* Te (space group P3121), +4.5% shear strain between [0001] and [1-100]: LDA (remark: doubtful: it relaxed to a cell whose proportions differ from the given one's by over 8%) strain energy per atom 10.76 meV atom⁻¹, shear stress 2.401 GPa
* rhombohedral Na₂LaO₆I (space group R-3, No. 148), -2% isotropic strain within the (11-20) plane: MACE-MPA-0 (machine-learned potential) strain energy per atom 5.564 meV atom⁻¹, average in-plane normal stress (+ tensile, − compressive) -3.223 GPa
* wurtzite magnesium telluride, -1.5% isotropic strain within the (0001) plane: WC strain energy per atom 2.984 meV atom⁻¹, average in-plane normal stress (+ tensile, − compressive) -0.897 GPa
* rhombohedral NiSnF₆ (space group R-3, No. 148), under uniaxial strain of -1% in the [0001] direction: MACE-MPA-0 (machine-learned potential) strain energy per atom 0.308 meV atom⁻¹, uniaxial stress σ (positive in tension) -0.703 GPa